Computed values

* ordered MgSi₀.₅Ge₀.₅O₃ (Cm, No. 8): DFT (LDA) formation energy referenced to the C2/m phases of MgSiO₃ and MgGeO₃ 14.68 meV/atom